Simulation summary

methylated amorphous SiO2 (a model of SiOCH), with 2.8 Si-CH3 and 1.4 OH per nm², carrying the product of O-H* + Ru(EtCp)(dmpd) → O-Ru(EtCp)* + Hdmpd, reaction Ru(EtCp)* + H2 → RuH(EtCp)* + H* (with that H on an atom that held the fragment), lateral cell area: 1.45 nm² by HSE06-D3(BJ)//r2SCAN+rVV10 (remark: not checked against measurements; one patch of a glass that a learned potential made; the precursor's own reaction is doubtful; the slab may have a lower form) => activation barrier relative to the adsorbed state 0.94 eV, transition-state level, with the zero of energy at the separated reactants 0.40 eV, reaction energy from the separated reactants to the adsorbed products 0.29 eV
otherwise H-covered Si(001)-2×1, reaction Si2H5* → SiH* + SiH4(g) (elimination from an adsorbed fragment; the group's SiH3 leaves with one of its own H atoms) at the two atoms of one dimer (Si-Si2H5 and Si-H), 2.36 nm² cell by ωB97M-V//r2SCAN+rVV10 with a CCSD(T) cluster correction (remark: not checked against measurements) => reaction barrier 1.87 eV, barrier for the back reaction of the adsorbed products 0.08 eV, overall kinetic barrier for reaction and desorption (largest cumulative climb between any state and a later one) 2.09 eV